First-principles data

- hydroxylated monoclinic HfO2(-111) surface (2.3 terminal OH/nm², 2.3 bridging OH/nm²), surface Hf atom (bonded to 6 O, and to S of the adsorbate; 1.6 Å below the adsorbate-free surface's top heavy atom) beside intact adsorbed COS, surface coverage 0.76 nm⁻²: r²SCAN on r²SCAN+rVV10 geometries (remark: at best metastable, as a reacted form is lower) net Bader charge of the hafnium atom in the ground state 2.62 e, final-state partial charge on Hf from Bader analysis, including the charge of the core hole 2.72 e
- zircon-type hafnium orthosilicate, point defect Fe_i: r²SCAN (remark: this charge state isn't settled) nearest-neighbour Fe–O distance, charge state +4 1.70 Å, nearest-neighbour Fe–O distance, charge state +3 1.91 Å
- bare TiN(100), surface N atom (bonded to 5 Ti, and to W of the adsorbate; level with the adsorbate-free surface's top heavy atom) beside intact adsorbed WOCl4, coverage 0.86 per nm²: r²SCAN ΔSCF on r²SCAN+rVV10 geometries (remark: its lab check passed, but had no case like this) N 1s BE (vs. E_F, one-point calibration to experiment) 397.73 eV, N 1s binding energy shift relative to the substrate peak 0.51 eV, initial-state contribution to the N 1s core-level shift relative to the substrate peak 0.55 eV, N 1s core-level shift from the substrate line (final-state part only) -0.04 eV
- zinc-blende gallium(III) arsenide in F-43m, #216, C_As–Si_Ga pair, charge 0, C3v symmetry, atom: the defect's Si, with 1 C and 3 As as neighbours: r²SCAN largest eigenvalue of the on-site force-constant matrix (all other atoms held fixed) 15.1 eV/Å², intermediate principal value of the onsite force-constant tensor Φ_ii (all other atoms clamped) 10.9 eV/Å², smallest eigenvalue of the on-site force-constant matrix with all other atoms held fixed 10.9 eV/Å²
- reaction Rh(acac)(cod)(g) + 21/2 O3(g) → Rh(s) + 11 CO2(g) + 2 CO(g) + 19/2 H2O(g), acac: acetylacetonate, cod: 1,5-cyclooctadiene: RPBE//rev-vdW-DF2 (remark: this method missed its lab check, putting depositions too far uphill) ΔE_elec of reaction -77.93 eV, thermodynamic driving force as ΔG of reaction at 200 °C, each gas at 1 bar -85.48 eV, thermodynamic driving force as ΔG of reaction at 300 °C, each gas at 1 bar -87.09 eV, thermodynamic driving force as ΔG of reaction at 400 °C, each gas at 1 bar -88.69 eV
- zirconium trialuminide in Pm-3m, #221, O_i–V_Al pair: r²SCAN (remark: not checked against measurements; probably only metastable against splitting into two defects) formation energy above that of the most favorable O site, at the Al-rich extreme where the formation energy of a native defect falls to zero 1.34 eV, formation energy above that of the most favorable O site, at the Zr-rich extreme where the formation energy of a native defect falls to zero 0.51 eV, relative formation energy of O (most stable site = 0) at chemical potentials midway between the two limits 0.74 eV
- the gas-phase protolysis Nb(CH3O)F4 + CH3OH → Nb(CH3O)2F3 + HF: ωB97M-V//ωB97X-D3(BJ) (remark: this method missed its lab check on activation energies; the saddle lies below the separated products) activation enthalpy at 298 K relative to the separated reactants on the singlet surface -4.9 kJ/mol
- reaction AlH2(Cp)* → AlH2* + (Cp)* on Al-terminated Ni2Al3(10-11): r²SCAN+rVV10//rev-vdW-DF2 (remark: the same calculation in rev-vdW-DF2 missed its lab check; an adsorbate's ring lies on the surface, and has nearly left its metal; an earlier saddle may be higher; no saddle was found on the path) energy barrier of the proposed pathway from the adsorbed reactant 0.36 eV
- diamond(111), with one H on each top C atom, after adsorbing 2.3 O per nm², A = 0.88 nm² per surface cell: rev-vdW-DF2//r²SCAN+rVV10 (remark: r2SCAN+rVV10 missed its lab check on level shifts) vacuum level offset between the modified and unmodified surfaces (modified minus unmodified), referenced to the bulk-like region of the slab 0.26 eV
- 4H-silicon carbide, Sc_Si–Ti_Si pair, 4H polytype, charge 0, spin 1/2, on the quasi-cubic site of Si and the quasi-cubic site of Si, about C1 symmetry, nucleus: Ti with 4 C at 1.93 to 2.02 Å, part of the defect, 5.13 Å from the atom with the most spin: r²SCAN on HSE06 geometries (remark: not checked against measurements) nuclear quadrupole coupling constant C_Q of ⁴⁷Ti -17.1 MHz
- amorphous Si2N2O with 1.7 × 10¹⁴ NH2/cm², 3.4 × 10¹⁴ OH/cm² and 3.4 × 10¹⁴ NH/cm², etch step (*O)Si(OH)3 + H2O(g) + H2O(g) → *OH + H2O(g) + Si(OH)4(g) (H2O breaking the last Si-O back bond, with a second H2O as the proton's relay; once the site has reacted with 2 H2O), Si site, reactant r(Si-O) = 1.62, 1.62, 1.63, 1.63 Å, rupture of the 1.62 Å bond, A_cell = 1.18 nm²: rev-vdW-DF2//r²SCAN+rVV10 (remark: not checked against measurements; its edge-sharing tetrahedra may be unusually reactive; one patch of a glass that a learned potential made; one site of one small amorphous model; the surface is metastable, as it has a lower form) net energy change from isolated reactants to isolated products 0.83 eV, adsorbed product complex energy with respect to the isolated reactants -0.75 eV, ΔE for desorbing both volatile reaction products 1.58 eV
- reaction Ir(cyclo[CCH2CH2CHCHCH2CH2CH])(Cp)* → Ir(Cp)* + cyclo[CCH2CH2CHCHCH2CH2CH]* on Ir(100): harmonic transition-state theory on optB88-vdW//rev-vdW-DF2 (remark: the same calculation in rev-vdW-DF2 missed its lab check on barriers; the saddle is mainly another motion than the bond's breaking; further bonds break past the saddle) log10 k_b (s⁻¹ per site, unit coverages) at 300 °C 2.0
- amorphous Ga2O3, Ga atom (bonded to 5 O and 1 H; to 4 O without the defect; 1.80 Å from the defect) at interstitial H (charge -1; as H on metal; nearest metals Ga at 1.7 Å, Ga at 1.8 Å, Ga at 2.6 Å, Ga at 2.9 Å and Ga at 3.2 Å): r²SCAN (remark: such values missed their lab check; a learned potential made the glass; usually not the lowest form at this charge) ⁷¹Ga C_Q -11.3 MHz, quadrupolar asymmetry parameter η_Q 0.82
- TiBr2Cl2 + HCl → TiBrCl3 + HBr (gas-phase protonolysis): CCSD(T)//ωB97X-D3(BJ) (remark: the same calculation in ωB97M-V missed its lab check on activation energies; its basis overbinds saddles with such heavy atoms, so the barrier is probably too low) activation enthalpy at 298 K relative to the separated reactants on the singlet surface 60.3 kJ/mol
- anatase TiO2(001) hydroxylated to 4.7 terminal OH groups/nm², surface Ti atom (bonded to 5 O, and to N of the adsorbate; 1.4 Å below the adsorbate-free surface's top heavy atom) beside intact adsorbed HfCp(NMe2)3, surface coverage 0.78 nm⁻²: HSE06 ΔSCF on r²SCAN+rVV10 geometries (remark: its lab check passed, but had no case like this; the real surface's full reconstruction is left out; at best metastable, as a reacted form is lower; less sure, as electrons probably drifted into a level that the hole pulls down; less sure for a transition metal in a compound) Ti 2p3/2 binding energy shift relative to the substrate peak -0.29 eV
- gas-phase ligand exchange Ni(acac)2 + AlH(CH3)2 → NiH(acac) + Al(acac)(CH3)2, acac: acetylacetonate: ωB97M-V//ωB97X-D3(BJ) (remark: not checked against measurements; a ground state's spin is unsure) relative enthalpy of the triplet transition state for step 2 of 2 at 298 K (separated reactants = 0) -119.2 kJ/mol
- a-Al2O3/β-Ga2O3(-201), O atom (bonded to 3 Ga at 1.82 to 1.98 Å; 4.4 Å from the defect's centre; 5.9 Å into the β-Ga2O3 from the interface) at an O vacancy with added 2 H (charge +4; 2.5 Å into the β-Ga2O3 from the interface) in a stack: r²SCAN ΔSCF on HSE06 geometries (remark: atoms' shifts narrowly missed their lab check; one small model of the interface; the glass has partly ordered; includes a wider rearrangement of the stack; atoms move off their sites; the passivant doesn't stay bonded at the defect) ΔBE of the O 1s level relative to the mean β-Ga2O3 line without the defect 0.60 eV
- ordered Hf0.5Zr0.5O2 in Pc, #7, Al_Zr–Y_Hf pair, chemically ordered alloy, most stable configuration at every charge state: r²SCAN (remark: not checked against measurements) Ω_rel at q = 0 6.5 Å^3, rate of change of formation energy with (001) in-plane biaxial tensile strain at charge 0 -77 meV/%, slope of defect formation energy vs. axial tensile strain, uniaxial stress in the [100] direction, q = 0 13 meV/%
- bare ruthenium (0001) substrate, band of the up-and-down vibration of H bonded to three Ru (one mode per cell) at the reacting site after the step Et* → CH2=CH2* + H* (earlier: Et is adsorbed alone), A_cell = 1.0 nm²: PBEsol (remark: such values missed their lab check in r2SCAN+rVV10; the product may have lower forms) harmonic frequency 1120 1/cm
- a-InGaZnO4 at a low density of 5.24 g/cm³, O atom (bonded to 3 In; 3.66 Å from the defect) at interstitial H (charge -1; as a hydroxyl; nearest metals Zn at 2.6 Å, In at 2.7 Å, Ga at 3.4 Å, Ga at 3.5 Å and Zn at 3.6 Å): r²SCAN (remark: not checked against measurements; a learned potential made the glass; metals trap two of the electrons, and in HSE06 such forms are almost never as stable as charge +1; includes a lasting rearrangement of the glass; without the cell's charged background, about 0.2 eV higher per unit of positive charge; with the core hole its sign may differ) O 1s binding energy shift in the initial-state approximation, relative to the O mean in the pristine film -0.56 eV, initial-state ΔBE(O 1s) vs. the same atom without the defect -0.07 eV
- Ga-Zn-O in the amorphous phase (Ga:Zn at. ratio 1:1), O atom (bonded to 1 Ga and 2 Zn; 3.00 Å from the defect) at an O vacancy holding one H (charge +1; as H on metal; the missing O was bonded to 2 Ga and 1 Zn; nearest metals Ga at 1.5 Å, Ga at 2.1 Å, Zn at 2.3 Å, Ga at 3.3 Å and Ga at 3.4 Å): HSE06 on r²SCAN geometries (remark: such values missed their lab check; a learned potential made the glass; the sign means little, as η is near 1) ¹⁷O quadrupole coupling C_Q (eQV_zz/h) 4.41 MHz
- one Bi adatom at the A step of Au(111), the step with a square microfacet: r²SCAN+rVV10 minimum Au distance at the step's foot 2.84 Å, q_B at the foot of the step 0.60 e, magnitude of the Hirshfeld spin moment at the step's foot 0.00 Bohr magnetons
- the gas-phase reaction HfCpCl3 → HfCl3 + Cp: a collision-limit estimate on r²SCAN-D4//PBE0-D3(BJ) with Lindemann falloff (remark: not checked against measurements) log10(k_max / s⁻¹) at 300 °C in 100 Pa N2, with k_max an upper bound on the rate constant -18.2
- 3R-MoS2 in R3m, Ag on Mo's site, with the pure elements as reservoirs: r²SCAN+rVV10 with HSE06 band edges (remark: not checked against measurements) defect formation energy with E_F halfway between the VBM and CBM 6.85 eV, q minimizing the formation energy E_f(q) at E_F = E_g/2 above the VBM -1 e